Crystal & Space group & Case & Method & Compression modulus [GPa] \\
\hline
ordered Mo$_{0.5}$W$_{0.5}$Ni$_3$ & P4/mmm & 1 + 1 superlattice & MACE-MPA-0 (machine-learned potential) & 214 \\
ordered Ta$_{0.5}$Nb$_{0.5}$B$_2$ & P6/mmm & 1 + 1 superlattice & DFT (PBEsol) & 310 \\